First-principles data

With MS-B86bl, we obtain for cubic Ir<sub>7</sub>Ta (#225) a DOS within ~0.2 eV of E<sub>F</sub> of 0.757 states/eV per atom.
With GGA-PBEsol, we obtain for B1 lead telluride a Voigt–Reuss–Hill shear modulus of 27.29 GPa, a Young's modulus E in the Hill approximation of 68.08 GPa, an elastic stiffness coefficient c<sub>11</sub> of 126.2 GPa, an elastic stiffness coefficient c<sub>12</sub> of 4.31 GPa and an elastic stiffness coefficient c<sub>44</sub> of 14.86 GPa. Measurements on PbTe (Fm-3m) find a shear modulus of 22.6 GPa, a Young's modulus of 58 GPa, a C11 of 107.95 GPa (single crystal, 303.2 K), a C12 of 7.64 GPa (single crystal, 303.2 K) and a C44 of 13.43 GPa (altaite, 298 K).